Relaxed structures from a DFT study of these cases:
- the etch step (*C)2(*CH)CH + F2(g) → (*C)(*CH)CHF + *CF (F2 breaking the C-C back bond) on diamond(100)-(2×1), with one H on each dimer atom
- the etch step F2(g) → 2 F (near the surface, with no covalent bond to it), with none of the surface's bonds parted, where those two aren't free atoms, but lie 2.0 Å apart as the molecule's anion (the first reaction of F2 near the C-C back bond of (*C)2(*CH)CH) on diamond(100)-(2×1), with one H on each dimer atom

They can include metastable forms and reference structures, such as a clean host or a free molecule. Learned potentials proposed many of the starting structures, and made any amorphous part.

A slab (C128F2H32), relaxed in r2SCAN+rVV10 with the first 64 atoms held:
162
Lattice="10.0616 0 0 0 10.0616 0 0 0 22.5" pbc="T T F"
H 0 0.053 6
H 2.515 0.054 6
H 5.031 0.055 6
H 7.546 0.054 6
H 0 2.539 6.028
H 2.516 2.54 6.028
H 5.031 2.541 6.029
H 7.546 2.54 6.028
H 0 5.085 6
H 2.516 5.085 6
H 5.031 5.085 6.001
H 7.546 5.085 6
H 0 7.57 6.028
H 2.517 7.57 6.029
H 5.031 7.57 6.028
H 7.544 7.57 6.029
C 0 0.473 7.012
C 2.515 0.473 7.012
C 5.031 0.474 7.012
C 7.546 0.473 7.012
C 0 2.096 7.029
C 2.515 2.097 7.029
C 5.031 2.097 7.03
C 7.546 2.097 7.029
C 0 5.504 7.012
C 2.515 5.504 7.012
C 5.031 5.504 7.012
C 7.546 5.504 7.012
C 0 7.127 7.03
C 2.516 7.127 7.03
C 5.031 7.127 7.029
C 7.546 7.127 7.03
C 1.258 0.11 7.818
C 3.773 0.11 7.818
C 6.288 0.11 7.818
C 8.804 0.11 7.818
C 1.258 2.446 7.843
C 3.773 2.446 7.844
C 6.289 2.446 7.844
C 8.804 2.446 7.843
C 1.258 5.141 7.818
C 3.773 5.141 7.819
C 6.288 5.141 7.819
C 8.804 5.141 7.818
C 1.258 7.477 7.843
C 3.774 7.477 7.843
C 6.288 7.477 7.843
C 8.804 7.477 7.843
C 1.258 3.808 8.638
C 3.773 3.808 8.638
C 6.289 3.808 8.638
C 8.804 3.808 8.638
C 1.258 8.839 8.638
C 3.773 8.839 8.638
C 6.288 8.839 8.638
C 8.804 8.839 8.638
C 1.258 1.258 8.823
C 3.773 1.258 8.823
C 6.288 1.258 8.823
C 8.804 1.258 8.823
C 1.258 6.289 8.823
C 3.773 6.289 8.824
C 6.288 6.289 8.824
C 8.804 6.289 8.823
C 0.001 3.817 9.558
C 2.513 3.806 9.559
C 5.026 3.798 9.556
C 7.546 3.808 9.559
C 2.516 8.838 9.555
C 5.038 8.829 9.574
C 7.544 8.839 9.579
C 10.059 8.847 9.564
C 5.038 1.249 9.681
C 0.012 1.276 9.658
C 2.519 1.261 9.671
C 7.546 1.258 9.679
C 2.512 6.286 9.665
C 5.031 6.283 9.674
C 7.545 6.298 9.688
C 10.047 6.305 9.688
C 0.007 2.569 10.446
C 2.506 7.578 10.435
C 0.033 0.035 10.531
C 5.033 2.543 10.455
C 2.519 2.553 10.453
C 7.548 2.557 10.453
C 5.017 5.017 10.548
C 5.027 7.57 10.47
C 7.527 7.597 10.499
C 10.036 7.61 10.49
C 2.529 0.01 10.559
C 7.565 -0.001 10.584
C 2.505 5.031 10.556
C 7.54 5.037 10.564
C 10.054 5.048 10.568
C 5.046 10.048 10.587
C 3.776 2.547 11.306
C 6.29 2.54 11.304
C 1.263 2.563 11.302
C 8.814 2.582 11.294
C 1.256 7.588 11.293
C 3.753 7.571 11.285
C 8.88 0.067 11.434
C 6.287 7.556 11.373
C 8.725 7.635 11.411
C 1.282 0.016 11.475
C 1.25 5.041 11.486
C 3.755 5.021 11.472
C 6.258 5.002 11.462
C 8.802 5.055 11.492
C 3.78 10.057 11.492
C 6.319 10.036 11.557
C 1.266 1.376 12.281
C 3.779 1.36 12.291
C 6.302 1.358 12.302
C 8.827 1.408 12.255
C 1.26 3.711 12.307
C 3.772 3.697 12.305
C 6.282 3.69 12.296
C 8.808 3.725 12.306
C 6.239 6.304 12.277
C 1.24 6.401 12.275
C 3.734 6.373 12.254
C 8.766 6.413 12.336
C 1.3 8.735 12.283
C 3.75 8.71 12.287
C 8.955 8.916 12.338
C 6.221 8.647 12.411
C 0.007 1.735 13.088
C 2.519 1.72 13.099
C 5.037 1.714 13.107
C 7.565 1.746 13.084
C 2.518 3.343 13.114
C 5.032 3.336 13.112
C 7.547 3.338 13.098
C 0.005 3.355 13.113
C 2.495 6.739 13.081
C 4.957 6.679 13.074
C 0 6.778 13.109
C 4.946 8.322 13.115
C 0.09 8.399 13.1
C 2.52 8.363 13.093
C 7.463 6.402 13.182
F 8.192 9.474 13.403
H 7.5 5.565 13.884
C 7.146 7.624 13.952
H 2.51 1.281 14.102
H 5.033 1.28 14.111
H 7.593 1.334 14.091
H 10.043 1.282 14.083
H 7.539 3.72 14.121
H 0.008 3.773 14.125
H 2.522 3.763 14.124
H 5.038 3.761 14.12
H 4.916 6.216 14.065
H 2.501 6.298 14.083
H 0.032 6.372 14.122
H 4.876 8.729 14.128
H 0.118 8.823 14.102
H 2.521 8.789 14.101
H 6.265 7.557 14.572
F 8.133 7.863 14.907
